Computed values

We ran ωB97X-D3(BJ) on gaseous SnOI2 (name: diiodooxotin) and found that its q_Hirshfeld(Sn) is 0.54 e, its q_Hirshfeld(O) is -0.47 e and its Hirshfeld net atomic charge on each iodine is -0.04 e. We ran ωB97X-D3(BJ) on gaseous Sn(O2CH) (name: (formato)tin) and found that its q_Hirshfeld(Sn) is 0.29 e, its Hirshfeld charge on the formato ligand is -0.29 e, its Hirshfeld spin density on Sn is 0.93 and its Hirshfeld spin population on the formato ligand is 0.07. We ran ωB97X-D3(BJ) on gaseous SnBr2⁻ (doublet, anion of: tin dibromide) and found that its q_Hirshfeld(Sn) is -0.16 e, its Hirshfeld net atomic charge on each bromine is -0.42 e, its Hirshfeld spin density on Sn is 0.88 and its Hirshfeld spin density on each bromine atom is 0.06. We ran ωB97X-D3(BJ) on gaseous SnCp(OH)⁺ (doublet, cation of: (cyclopentadienyl)(hydroxo)tin) and found that its q_Hirshfeld(Sn) is 0.72 e, its Hirshfeld fragment charge of Cp is 0.46 e, its OH group charge (Hirshfeld) is -0.18 e, its Hirshfeld spin density on Sn is 0.03, its Hirshfeld spin population ρs(Cp) is 0.95 and its Hirshfeld Nα − Nβ for the hydroxo ligand is 0.02. When gaseous SnMe3(OPh) (name: trimethyl(phenoxo)tin) is calculated with ωB97X-D3(BJ), the q_Hirshfeld(Sn) is 0.60 e, the net Hirshfeld charge of each methyl (CH3) ligand is -0.10 e and the Hirshfeld charge on the phenoxo ligand is -0.32 e. We ran ωB97X-D3(BJ) on gaseous SnCl4(NMe3)⁺ (doublet, in loosely held pieces, cation of: tetrachloro(trimethylamine)tin) and found that its q_Hirshfeld(Sn) is 0.58 e, its Hirshfeld q_min(Cl) is -0.13 e, its most positive Hirshfeld charge on a single Cl atom is -0.07 e, its Hirshfeld spin density on Sn is 0.00 and its Hirshfeld spin density on each chlorine atom is 0.00. We ran ωB97X-D3(BJ) on gaseous SnF2Cl2 (name: dichlorodifluorotin) and found that its q_Hirshfeld(Sn) is 0.75 e, its Hirshfeld net atomic charge on each fluorine is -0.26 e and its Hirshfeld net atomic charge on each chlorine is -0.11 e. When gaseous SnCl3(SMe) (name: trichloro(methanethiolato)tin) is calculated with ωB97X-D3(BJ), the q_Hirshfeld(Sn) is 0.52 e, the Hirshfeld q_min(Cl) is -0.17 e, the most positive Hirshfeld charge on a single Cl atom is -0.16 e and the Hirshfeld charge on the methanethiolato ligand is -0.02 e.